{"formula": "wurtzite zinc polonide", "case": "+2% biaxial strain in the (0001) plane", "experiment": "unstrained ZnPo (sphalerite, F-43m): density = 7.2 g/cm³", "xc": "DFT (r2SCAN)", "a [angstrom]": 4.551, "cell length c [angstrom]": 7.268, "density [g/cc]": 6.989, "nearest-neighbor distance averaged over all atoms [angstrom]": 2.748, "shortest center-to-vertex distance in the Zn coordination polyhedron [angstrom]": 2.748, "maximum first-shell bond length around zinc [angstrom]": 2.773}